CoNb2S6 in No. 2 (for T = 300 K) was studied in r2SCAN+rVV10, where its median speed (heat carriers along the best direction) equals 2.6 km/s and its median lifetime (heat carriers along the best direction) equals 8.9 ps. Electrons in the conduction band of CdInSbS in No. 160 was studied in HSE06 with spin–orbit coupling, where its highest power factor over relaxation time (with a coefficient of at least 100 microvolt per K, 300 K) equals 0.87 ×10¹⁰ W/(m K² s), its highest power factor over relaxation time (with a coefficient of at least 100 microvolt per K, 600 K) equals 3.3 ×10¹⁰ W/(m K² s) and its highest power factor over relaxation time (with a coefficient of at least 100 microvolt per K, 900 K) equals 6.6 ×10¹⁰ W/(m K² s). Within r2SCAN, PdF4 in Fdd2 (at 300 K) is found to have a frequency below which heat is carried in 100 nm grains (50%) of 59 cm-1 and a frequency below which heat is carried in 100 nm grains (90%) of 177 cm-1. Within r2SCAN, CaLaNS in No. 160 (remark: signs depend on the cell's orientation) is found to have a Pockels coefficient (r22) of -2.98 pm/V, a Pockels coefficient (r33) of -2.93 pm/V, a Pockels coefficient (r13) of -1.11 pm/V and a Pockels coefficient (r51) of -0.39 pm/V.